tetragonal CaPtPdAl$_{2}$ (space group No. 129), neutral calcium self-interstitial, 30-atom supercell, elemental reference states by SOGGA (remark: doubtful: it includes the strain energy of another functional's geometry) → E$_{f}$ 2.3 eV